GAM predicts that PdAsN (space group P2₁3, No. 198) has an energy of mixing from PdN2 and PdAs2 in the Pa-3 structure of 309.5 meV/atom.
AK13 predicts that barium manganese trioxide (BaMnO₃) (space group R3m, No. 160) has a largest spin moment on one atom of 2.866 μB. When BaMnO3 (hexagonal, P63/mmc) is measured, the ordered moment is 3 μB (for Mn, 1.8 K).
TM predicts that a neutral Ru-on-Mg antisite (10-fold site) in Mg₃Y₄Ru₂ (space group P2/m, No. 10) (36-atom simulation cell) has a density of states within about 0.4 eV of the Fermi level of 0.799 states/eV per atom.
r2SCAN gives Ge at the Ga position (site 3 of 3) in InGa₄Al₃P₈ (space group Pm, No. 6) (sublattice concentration 1/8) a lattice constant a of 6.762 Å, a lattice constant b of 7.821 Å, a lattice constant c of 6.750 Å, a mean distance from the doped site to its 4 nearest neighbours of 2.414 Å and a change in volume per atom of 0.473 %.
PBEsol gives Ca₂MgRh₂ (space group P4/mbm, No. 127) (remark: without LO-TO splitting) a top optical phonon of 274 cm-1.
r2SCAN+rVV10 predicts that Fe substituting for In in YInO3 (space group P63cm) (1 in 6) (remark: doubtful: it includes the strain energy of another functional's geometry) has a substitution energy of 0.5 eV.
PET-OMat-S (machine-learned potential) gives HfNbCS (space group P6̄m2, No. 187) a volume of 14 Å³/atom.
r2SCAN+rVV10 gives ordered Zr₀.₇₅Ti₀.₂₅Te₂ (space group C2/m, No. 12) a density of states within about 0.4 eV of the Fermi level of 0.313 states/eV per atom.
LDA predicts that S at the Te position (next to 3 Sb) in BiSb₃Te₃ (space group C2/m, No. 12) (sublattice concentration 1/18) has a calculated gap between filled and empty levels of 0.000 eV.
SevenNet-0 (machine-learned potential) gives the (010) surface of IrCo5 (space group Cm) (3.8 Å film) a surface energy of 2.6 J/m2.
LDA gives an ordered Sr₀.₅Ca₀.₅O(110) slab (space group P4/mmm, No. 123) (film 17.4 angstroms in thickness) a calculated band gap of 3.1 eV.
r2SCAN gives Fr₈Pd₄SbAs₃ (space group Imm2, No. 44) a mean distance from Sb to its 2 nearest neighbours of 2.614 Å.
r2SCAN+rVV10+SOC gives a neutral Se vacancy (site 7 of 7) in Ta₂W₂SSe₇ (space group Pm, No. 6) (24-atom simulation cell) a density of states within about 0.4 eV of the Fermi level of 0.426 states/eV per atom.
PET-OMat-S+D3(BJ) (machine-learned potential) gives Cd3STe2 (space group Imm2) a volume of 31 Å³/atom.
HISS gives a film with its surfaces parallel to the (0001) planes of Rh₂Pd₃ (thickness ≈ 11 Å, indexed as {111} in the underlying cubic cell) a work function of 4.9 eV.
r2SCAN gives Sb substituting for Ge in Hf3GeN2 (space group P63/mmc) (25% Sb) a density of states within about 0.4 eV of the Fermi level of 0.328 states/eV per atom.
LDA predicts that palladium diselenide (PdSe₂) (space group Pbca, No. 61) has a calculated gap between filled and empty levels of 0.000 eV.
PBEsol gives a neutral Se-on-P antisite in Y₈GaP₃Se₄ (space group R3̄m, No. 166) (32-atom simulation cell, with respect to the elemental phases) a defect formation energy of -0.3 eV.
PBEsol gives a Pd₂AgCuIn(112̄0) slab (space group R3m, No. 160) (film 7.2 angstroms in thickness) (remark: doubtful) a density of states within about 0.2 eV of the Fermi level of 0.510 states/eV per atom.
r2SCAN predicts that P at the Se position in a sheet of Mo₂S₂SeTe (sublattice concentration 1/6) has a net spin moment of the cell of 1 μB and a largest spin moment on one atom of 0.209 μB.
r2SCAN predicts that Sc₂TiZn₆ (space group P6/mmm, No. 191) has a density of states within about 0.2 eV of the Fermi level of 0.517 states/eV per atom, a spin polarisation near the Fermi level of 8.18 % and a largest spin moment on one atom of 0.927 μB.
vdW-DF3-opt2 predicts that a neutral Ge vacancy (site 4 of 9) in Ge9Si7 (space group Cm) (48-atom cell) has a calculated gap between filled and empty levels of 0.000 eV.
HSE06 predicts that Ca₅Ag₄Zn (space group P4/mmm, No. 123) has a calculated band gap of 0.0 eV.
LDA gives a neutral Ga vacancy in ordered Ga₀.₂₅Al₀.₇₅Sb (space group Pm, No. 6) (32-atom simulation cell, with respect to the elemental phases) (remark: doubtful: it includes the strain energy of another functional's geometry) a defect formation energy of 2.6 eV.